Crystal, Symmetry, Case, Functional, Remark, Result
nitrogen outdiffusion at silicon-terminated tetragonal MoSi2(112), -, "1.2 N nm⁻², initial state: lowest-energy site 2.15–4.3 Å deep, final state: lowest-energy site ≤ 2.15 Å deep", BEEF-vdW on rescaled rev-vdW-DF2 geometries, "not checked against measurements; not the effective barrier, as the route passes a lower minimum that would trap the atom", "energy of the saddle point relative to the starting site, without zero-point energy 0.31 eV"
clean α-Al2O3(0001) slab, -, "N atom (in NH2; bonded to 2 H, and to Al of the surface) of the adsorbed product of the step NH3 → NH2* + H* (NH3 dissociates at a bond to H), θ = 0.73 nm⁻²", HSE06 ΔSCF on r2SCAN+rVV10 geometries, the product may have lower forms, binding energy Eb of the nitrogen 1s level with respect to the vacuum level of the surface without adsorbates (calibrated to one measured line) 402.33 eV
amorphous GeSe, -, "reaction Ge-Ge + HCl → Ge-Cl + H-Ge of one molecule with one Ge-Ge bond, at one 2.6 Å bond picked for a low transition state, with the attacked Ge bonded to 3 Se and 1 Ge, and the leaving Ge to 2 Se and 1 Ge at angles of 92° and 93° to the bond", r2SCAN+rVV10, a learned potential made the glass; the highest of 2 saddles; the attacked bond doesn't fully break, computed Γ-point band gap of the cell at the transition state 1.08 eV
the reaction SiH(CH3)3* → SiH(CH3)2* + CH3* on Ru(0001) precovered with 3.1 Me-amd per nm², -, "1.59 nm² cell, Me-amd: N,N'-dimethylacetamidinate", optB88-vdW//rev-vdW-DF2, "the same calculation in rev-vdW-DF2 missed its lab check on clean surfaces' barriers; the barrier may be too high, as the path starts above the reactants' lowest state; the barrier may be too low, as DFT didn't follow the whole path", "Ea from the adsorbed reactant 2.50 eV; transition-state level on the energy profile, with the gas-phase reactant as zero 1.95 eV"
amorphous Ga-Zn-O with Ga:Zn = 2:1, -, "Ga atom (bonded to 4 O; 3.25 Å from the defect) (the higher in coupling of 2 such) at an O vacancy holding two H (charge 0; as two H on metals; the missing O was bonded to 2 Ga and 1 Zn; nearest metals Ga at 2.0 Å, Zn at 2.0 Å, Ga at 2.3 Å, Ga at 3.2 Å and Ga at 3.2 Å)", r2SCAN, such values missed their lab check; a learned potential made the glass, ⁷¹Ga quadrupole coupling constant (C_Q) 24.3 MHz; η (EFG) 0.59
amorphous In-Ga-O with In:Ga = 1:5, -, "Ga atom (bonded to 4 O; 3.29 Å from the defect) at an O vacancy holding one H (charge +1; as H on metal; the missing O was bonded to 1 In and 2 Ga; nearest metals Ga at 1.6 Å, Ga at 2.0 Å, In at 2.5 Å, Ga at 3.3 Å and Ga at 3.6 Å)", r2SCAN, such values missed their lab check; a learned potential made the glass, ⁷¹Ga quadrupole coupling constant (C_Q) -19.6 MHz; η (EFG) 0.44
gas-phase reaction Mo(N(CH3)2)4 + cyclo[NHSiH2NHSiH2] → Mo(NHSiH2NHSiH2N(CH3)2)(N(CH3)2)3, -, second reactant: a molecular model of a silazane ring of two Si; surface modeled: silicon nitride, ωB97X-D3(BJ), a structure keeps a stray imaginary mode, "length of the reacting Si–N bond in the second reactant 1.73 Å; Mayer bond order of the reacting Si-N bond in the second reactant 1.05; q(Si) (Hirshfeld, reacting atom of reactant 2) 0.42 e"
amorphous SiO2 bearing 2.1 trimethylsiloxy (OSiMe3) groups and 2.1 OH per nm², -, "F atom (bonded to Hf; one of 4 alike) of intact adsorbed HfF4, θ = 0.69 nm⁻²", r2SCAN+rVV10, "one small patch, and a learned potential made the glass; the surface is metastable, as it has a lower form", d_F-Hf 1.97 Å; vertical position with respect to the top non-H surface atom prior to adsorption -2.9 Å
S/Cu(111) at a coverage of 1.5 atoms/nm², -, "recoil ejection of CuS from the surface, CuS incl. shared ligands, outward surface-normal recoil of 9.019 eV (one trajectory), 9 Cu-Cu and 2 S-Cu surface bonds, Cu 1.60 Å below the top atom, 0.66 nm² cell, 0 K", r2SCAN molecular dynamics, -, attractive force drawing CuS back to the surface after 118.97 fs 0.83 eV/Å; attractive force drawing CuS back to the surface after 146.37 fs 0.63 eV/Å; attractive force drawing CuS back to the surface after 176.28 fs 0.23 eV/Å
4H-SiC, P63mc, "interstitial Ru, net spin 1 μB at charge +1 and 0 μB at charge 0, in a metastable form at charge 0", r2SCAN, one charge is never the lowest (negative U); a lower electronic state was found; such values missed their lab check, emission FWHM at 0 K for hole capture in charge state 0 0.35 eV
zincblende GaAs, No. 216, "substitutional palladium impurity at the gallium site, charge 0, spin 3/2, about Td symmetry, nucleus: As with 4 Ga at 2.45 to 2.46 Å, 6.18 Å from the atom with the most spin, mean of 12 alike", DD-PBE0 on HSE06 geometries, the ground state is unsure, ⁷⁵As nuclear quadrupole coupling constant 5.94 MHz; net spin within the atom's Voronoi cell 0.033 electrons
wurtzite ZnO, No. 186, "substitutional indium impurity at the zinc site complexed with a substitutional nitrogen impurity at the oxygen site, charge +1, spin 1/2, about C1 symmetry, nucleus: Zn with 3 O at 1.95 to 1.99 Å and 1 N at 1.99 Å, 1.99 Å from the atom with the most spin", DD-PBE0 on HSE06 geometries, the isotropic part lacks core polarization, isotropic hyperfine coupling constant of ⁶⁷Zn -14.1 MHz; axial hyperfine parameter b(⁶⁷Zn) (where A∥ = a + 2b) 3.77 MHz
bare C54-TiSi2(001), -, "C atom (in C3H9Si; bonded to 3 H and Si, and to Ti of the surface) of reacted SiMe3F (split into C3H9Si (on Si and Ti) and F (on Ti)), coverage 0.64 per nm²", r2SCAN+rVV10, "the thin slab distorts; the surface is metastable, as it has a lower form; other products may be lower", smallest bonded C–H distance 1.09 Å; d_max(C–H) 1.10 Å; d_C-Si 1.90 Å; C(adsorbate)-Ti(surface) bond distance 2.70 Å; vertical position with respect to the top non-H surface atom prior to adsorption 2.7 Å
amorphous In-Ta-O (In:Ta = 5:1), -, -, DD-PBE0, a learned potential made the glass; not checked against measurements; larger cells give narrower gaps, computed gap with band-tail states included 3.25 eV
F-terminated m-ZrO2(-111) (18.0 F nm⁻²), -, "reaction Zr(OH)4* → Zr vacancy + Zr(OH)4(g) at a top Zr atom (originally bonded to 6 F; already out on the surface, 6.4 Å from its lattice site), reconstructed surface, 1.33 nm² cell", RPBE//r2SCAN+rVV10, "not checked against measurements; a state may be metastable; the surface has many rebuilt forms, and lower ones may exist; the surface is metastable, as it has a lower form", desorption energy (E_des) of the etch product 1.18 eV
bare monoclinic ZrO2(-111), -, "ordered monolayer of the carboxylic acid C8H8O2 (R-COOH → RCOO* + H*, R = benzyl, H* on a surface anion), 4.51 molecules per nm², 2 per cell", optB88-vdW on rev-vdW-DF2 geometries, this kind of calculation missed its lab check; such changes were mostly too negative, "change in work function after coating, taken as the vacuum-level step with band bending neglected -0.76 eV"
"F at the S site of monolayer GeS in its puckered, phosphorene-type phase (free-standing)", -, -, HSE06, -, stable charge state at midgap Fermi level 0.00 e; highest stable charge state 1 e; minimum stable charge state -1 e
hexagonal La2O3, -, "substitutional germanium impurity at the lanthanum site complexed with a native oxygen interstitial, charge +2, spin 1/2, about C1 symmetry, nucleus: O with 1 O at 1.32 Å and 5 La at 2.61 to 3.20 Å, 1.32 Å from the atom with the most spin", PBEsol on HSE06 geometries, -, ¹⁷O hyperfine coupling (Axx + Ayy + Azz)/3 -14.4 MHz; electron–nuclear dipolar coupling constant T for ¹⁷O (A∥ = A_iso + 2T) -56.1 MHz; eQV_zz/h at the ¹⁷O nucleus -13.5 MHz; net spin within the atom's Voronoi cell 0.328 electrons
Mg at the coincidence interface of Cu(111) with two sheets of 2H-MoS2, -, "most stable site, one solute atom per 1.04 nm², matched at 19:12 surface cells, rotated by 6.6°, MoS2 strained by -0.2% and -0.2%", r2SCAN+rVV10, "an idealized interface, with no sites tried inside the MoS2", r_min(Mg–Cu) measured from the solute 2.57 Å; r_min(Mg–S) measured from the solute 2.71 Å; Bader charge on the Mg solute atom 1.61 e; Voronoi volume of the Mg solute 13.5 Å3
wurtzite AlN, P63mc, "Si on Al's site next to Ti on Al's site, charge +1, spin 1/2, about C1 symmetry, nucleus: Al with 4 N at 1.88 to 1.90 Å, 3.02 Å from the atom with the most spin", PBEsol on HSE06 geometries, "the sign means little, as η is near 1", e²qQ/h of ²⁷Al 2.73 MHz
2H-MoSe2, P63/mmc, Bi on Se's site, r2SCAN+rVV10 with HSE06 band edges, this method missed its lab check on levels, "E_ZPL (electron capture, initial charge 0) 1.08 eV; relaxation energy for electron capture in charge state 0 0.06 eV; emission FWHM at 300 K for electron capture in charge state 0 0.13 eV"
aqueous-phase reaction B(C2H3O2)(OH)2 + H2O → B(C2H3O2)(OH)3⁻ + H⁺, -, "ligand, in any protonation state: acetate", ωB97M-V/C-PCM//B3LYP-D4 with no outer waters and a literature proton hydration energy, the same calculation in ωB97M-V/SMD missed its lab check, pKa value at 25 °C 6.3
LaF3(0001) facet, -, "ligand transfer F* + CF3COOH → CF3COO* + HF, which hands CF3COO to a top La atom (originally bonded to 9 F), periodic surface cell, 1.33 nm² in area", rev-vdW-DF2//r2SCAN+rVV10, r2SCAN+rVV10 missed its lab check on barriers; a lower path may exist; the barrier may be largely the molecule's release from another site; the saddle covers only part of the step; the saddle may be that of another motion, reaction barrier with respect to the adsorbed reactant 0.52 eV; transition-state energy relative to the separated reactants -0.40 eV; reverse barrier from the adsorbed products 0.36 eV; overall barrier including desorption (largest rise from any state to a later one) 0.77 eV
diffusion of the pair of substitutional O and a vacancy on N sites along the Σ3 (112)[1-10] symmetric tilt grain boundary in rock-salt TiN, -, -, RPBE, not checked against measurements, energy change on moving the defect from bulk TiN to the boundary (negative if energetically favourable) -0.97 eV